Computed values

Within GGA-PBEsol, a (11-20) thin film of GaAuZr (about 9 Å thick, with Cu for the outermost Au) is found to have a mean distance to the nearest neighbour of 2.560 Å, a height between the outermost atoms of 6.675 Å and a distance from a replaced site to the nearest atom of the rest of the film of 2.386 Å. Within r²SCAN, the (11-20) facet of MoAs (molybdenum monoarsenide) (space group P-6m2) (6.6 Å film) is found to have a mean distance to the nearest neighbour of 2.514 Å, a distance between the film's outermost nuclei of 5.508 Å and a shortest distance between two atoms of 2.478 Å. Within r²SCAN, GaIn2Ba(010) (space group Amm2) (5.0 Å film) is found to have a mean distance to the nearest neighbour of 3.040 Å, a distance between the film's outermost nuclei of 3.453 Å and a shortest distance between two atoms of 2.664 Å. Within HSE, the (100) surface of HgZnSe2 (space group Pna21) (3.6 Å film) is found to have a mean distance to the nearest neighbour of 2.445 Å, a distance between the film's outermost nuclei of 1.926 Å and a shortest distance between two atoms of 2.396 Å.